Q: What does BEEF-vdW give for tetragonal BaY$_{3}$ in P4/mmm?
A: The DOS within ~0.2 eV of E$_{F}$ is 1.815 states/eV per atom and the mean carrier speed at the Fermi energy is 2.374 10⁵ m/s.

Task: estimate the DFT-PBEsol result for trigonal ScIn$_{2}$N$_{3}$ in P$\bar{3}$m1 ((0001)-plane biaxial strain: -2.25%, cell clamped out of plane).
Answer: softest optical mode frequency at q = 0 (negative if unstable) 116.3 cm⁻¹, mean high-frequency relative permittivity 9.160 and orientationally averaged refractive index in the long-wavelength limit 3.027

Q: What does DFT-PBEsol give for cubic Cs$_{2}$CdSnBr$_{6}$ in Fm$\bar{3}$m?
A: The C44 is 7.22 GPa, the Poisson's ratio ν$_{H}$ in the Hill approximation is 0.322, the longitudinal sound velocity v$_{l}$ (polycrystalline) is 2.971 km/s, the polycrystalline shear wave velocity is 1.524 km/s and the Debye temperature Θ$_{D}$ from the average sound velocity is 154.5 K.

Q: What does DFT-HSE06 give for tetragonal NaCuHgSnS$_{4}$ in I$\bar{4}$ (in the AgCuHgSnS$_{4}$ lattice)?
A: The calculated band gap E$_{g}$ is 1.4 eV.

Task: estimate the DFT-HSE06 result for hexagonal MnNbAl in P6$_{3}$/mmc.
Answer: spin polarization near E$_{F}$ 16.68 %, Hill shear modulus 72.05 GPa, E$_{Hill}$ 178.4 GPa, C11 244.5 GPa, C12 68.90 GPa and C13 47.73 GPa

Task: estimate the HSE12s result for tetragonal BaZrCo$_{2}$ in P4/mmm.
Answer: net magnetic moment μ 0.6 Bohr magnetons per atom

Task: estimate the PET-OMat-S (machine-learned potential) result for tetragonal Y$_{2}$CoCuC in P4/mmm.
Answer: softest optical mode frequency at q = 0 (negative if unstable) 66.98 cm⁻¹

Task: estimate the MGGAC result for monoclinic ordered K$_{1.5}$Rb$_{0.5}$AuSb in Pm.
Answer: calculated band gap E$_{g}$ 1.4 eV